At the HISS + transition-state theory with a kT/h prefactor level, regular O atom near the a-SiO2/a-InGaZnO4 interface (2.2 Å into the amorphous InGaZnO4 from interface 1, total charge +1, reaction: O-H → H on another O, sought towards the channel's middle) (remark: one path at one site in one model; the products have a lower arrangement; not checked against measurements) shows a base-10 logarithm of the reverse rate constant (s⁻¹) including zero-point energy at 125 °C of 8.3 and a base-10 logarithm of the reverse rate constant (s⁻¹) including zero-point energy at 400 °C of 10.4.

At the r2SCAN + transition-state theory with a kT/h prefactor level, a Si dangling bond (backed by three C) near the interface of nitrided SiO2 on the polar faces of 4H-SiC (0.7 Å into the 4H-SiC from interface 1, the Si face, (0001), of 4H-SiC against nitrided SiO2, total charge 0, reaction: Si• + HF → Si-F + H) (remark: one path at one site in one model; the products have a lower arrangement; not checked against measurements) shows a base-10 logarithm of the reverse rate constant (s⁻¹) including zero-point energy at 125 °C of -0.4 and a base-10 logarithm of the reverse rate constant (s⁻¹) including zero-point energy at 400 °C of 5.3.

At the HISS + transition-state theory with a kT/h prefactor level, a Ge dangling bond backed by two Si and one Ge near the interface of SiO2 on relaxed Si0.75Ge0.25(001) (0.9 Å into the Si0.75Ge0.25 from interface 1, total charge +1, reaction: Ge-H + H on an anion → bare Ge + H2) (remark: one path at one site in one model; the same calculation in HSE06 missed its lab check) shows a base-10 logarithm of the reverse rate constant (s⁻¹) including zero-point energy at 125 °C of 6.9 and a base-10 logarithm of the reverse rate constant (s⁻¹) including zero-point energy at 400 °C of 9.6.

At the HISS + transition-state theory with a kT/h prefactor level, a regular Si-Si bond site near the interface in model 3 of the SiO2/Si(001) stack (1.6 Å into the Si from interface 1, total charge +1, reaction: Si-H-Si → Si-Si + H on a nearby anion) (remark: one path at one site in one model; the products have a lower arrangement; not checked against measurements) shows a base-10 logarithm of the reverse rate constant (s⁻¹) including zero-point energy at 125 °C of 1.0 and a base-10 logarithm of the reverse rate constant (s⁻¹) including zero-point energy at 400 °C of 6.1.